Computed values

W₃MoN₄ in Pmm2, no. 25, +1.6% biaxial strain in the (100) plane by PBE → largest W–ligand distance in the first coordination shell 2.251 Å, out-of-plane strain ε⊥ for the (100) orientation -0.978 %
zinc-blende AlP in F-43m, -3% biaxial strain in the (110) plane by GFN1-xTB (tight binding) → strain energy 17.78 meV per atom, half-trace of the in-plane stress tensor (compression negative) -4.521 GPa
PdNiSi₂ in P4mm, no. 99 by PBEsol → computed energy band gap 0.00 eV
BiCoO3 in R3c, -1% biaxial strain in the (0001) plane by LDA → cell volume per atom 10.6 A^3/atom
CdGa₂GeN₄ in I4̄, no. 82, +1.5% biaxial strain in the (001) plane, other dimensions held by WC → me* 0.11 m_e
CSi₉ in I4̄, no. 82 by revPBE → directionally averaged hole effective mass (harmonic mean) 0.347 m_e
LiNbO3-type magnesium metasilicate, +1.2% biaxial strain in the (0001) plane by r2SCAN → me* 0.42 m_e
413 MAX phase Ti₄AlN₃ by PBE → cell length a 2.994 Å, c lattice constant 23.48 Å, density 4.747 g/cm3, average nearest-neighbour interatomic distance 2.187 Å; vs experimental value: a = 2.988 Å (hexagonal), density 4.6 g/cm³ (polycrystal, less than 1 vol% TiN)